According to PBEsol ΔSCF on r2SCAN+rVV10 geometries, a surface Ru atom (bonded to 2 H and 9 Ru, and to Si of the adsorbate; 0.1 Å above the adsorbate-free surface's top heavy atom; one of 2 alike) beside intact adsorbed SiF2 on Ru(0001) surface with a monolayer of hydrogen adsorbed at fcc hollow sites (coverage 0.99 per nm²) (remark: its lab check passed, but had no case like this; a bond of the surface opens) has a core-level Ru 3d5/2 binding energy (from the Fermi level, calibrated to one measured line) of 279.73 eV and a core-level Ru 3d5/2 binding-energy shift (relative to the substrate's own line) of -0.26 eV.